formula, space group, case, theory, result
cadmium(II) telluride (CdTe), P63/mmc, -, MS2, DOS within ~0.4 eV of EF 0.272 states/eV per atom
Ti2Al2N, R-3m, -, r2SCAN, DOS within ~0.4 eV of EF 0.498 states/eV per atom
Pt5Pb, Cmmm, -, HSE06, DOS within ~0.4 eV of EF 0.598 states/eV per atom
TiNi2Si2, I4/mmm, -, r2SCAN-L, DOS within ~0.4 eV of EF 0.691 states/eV per atom
Bf-titanium monoboride, -, -, r2SCAN, DOS within ~0.4 eV of EF 0.516 states/eV per atom
MgFePt2, Pmmm, -, LDA, DOS within ~0.4 eV of EF 0.670 states/eV per atom; spin polarisation near the Fermi level -53.94 %; largest on-site spin moment 2.870 Bohr magnetons
nickel digermanide (NiGe2), Fm-3m, -, rSCAN, DOS within ~0.4 eV of EF 0.347 states/eV per atom
AgCuAuInBi2, Pmm2, 1 + 1 superlattice, r2SCAN-L, DOS within ~0.4 eV of EF 0.383 states/eV per atom